Simulation summary

[PET-OMAD-S (machine-learned potential)] Zn₆S₅Te (C2): volume = 20.5 Å³/atom
[r2SCAN+D3(BJ)] Ca2MgO3 (P-3m1), (11-20) surface, 4.9 Å film: surface energy = 2.03 J/m2
[PBEsol] (010) Nb₅Cr surface (Cmmm), 20.0 Å thick film: surface energy = 2.27 J/m2
[r2SCAN] (100) Fe₄Pt₂Pd₂Ni surface (C2/m), 10.7 Å thick film: net moment = 1.68 μB/atom
[TASK] Na₃InCl₆ (R3), neutral In antisite on the Na site (In_Na) (site 3 of 3), 30 atoms per supercell: theoretical widest gap near the Fermi level = 3.651 eV, theoretical gap between filled and empty levels = 3.651 eV
[r2SCAN] A15 V₃Ni: lattice constant a = 4.635 Å, density = 7.053 g/cm³, mean distance to the nearest neighbour = 2.386 Å, mean distance from V to its 14 nearest neighbours = 2.694 Å; vs experiment: a = 4.7 Å (Cr3Si type)
[MACE-MPA-0 (machine-learned potential)] Rh₂In₂Sn (P4/mbm): shear modulus (Hill average) = 15.17 GPa, Young's modulus (Hill average) = 43.43 GPa, elastic constant C11 = 107.8 GPa, elastic constant C12 = 103.7 GPa, elastic constant C13 = 103.8 GPa, elastic constant C33 = 120.1 GPa
[rMS-RPBEl] HfTa₂WSi₂ (Fmm2): density of states within about 0.4 eV of the Fermi level = 0.595 states/eV per atom
[HISS+SOC] (110) Ba₂CaTeO₆ surface (Fm-3m), 8.9 Å thick film: theoretical smallest direct gap = 4.358 eV
[PBEsol] CaCu2As2 (P-3m1), (11-20) surface, 8.0 Å film: surface energy = 0.82 J/m2
[SevenNet-0 (machine-learned potential)] Zr₄Ir₄SiGe₃ (Pm): transverse speed of sound in a polycrystal = 1.818 km/s, elastic Debye temperature = 238.4 K
[PBEsol] Bi₆TeO₁₂ (R-3), Ge substituting for Bi (Ge_Bi), with 16.7% germanium: theoretical gap between filled and empty levels = 0.459 eV
[r2SCAN] TiV₂Mn (Immm) (remark: without LO-TO splitting): top optical phonon = 303 cm-1
[PBEsol] SrMoF₆ (R-3), In substituting for Mo (In_Mo), 1 in every 4 substituted: density of states within about 0.4 eV of the Fermi level = 0.383 states/eV per atom, spin polarisation near the Fermi level = 99.30 %, net spin moment of the cell = 5 μB, largest spin moment on one atom = 1.001 μB
[PBEsol] ZrFeP (Pnma): elastic Debye temperature = 589.1 K
[PET-OMAD-S (machine-learned potential)] BeZnS₂ (Pmc2₁): bulk modulus = 84 GPa